First-principles data

Formula & Space group & Method & Volume per atom [Å3/atom] \\
\hline
NbWZr2S8 & P3m1 & HSE06+D3(BJ) & 19.2 \\
AlNiPdTi & P-6m2 & DFT-PBEsol & 14.3 \\